CsAgCl2 in P4/mmm by DFT-PBEsol => mixing enthalpy with respect to Fm-3m CsCl and Fm-3m AgCl 283.2 meV/atom